Compound, System, Method, Remark, "FM slab spin moment difference, coated minus uncoated [μB per molecule]"
bare Co(0001) substrate, "ordered monolayer of the sulfonic acid C18H38O3S (R-SO3H → RSO3* + ½ H2, R = octadecyl), 3.17 molecules per square nanometre, with 1 in the computational cell", rev-vdW-DF2, not checked against measurements; uncertain by about 0.2 μB, 0.0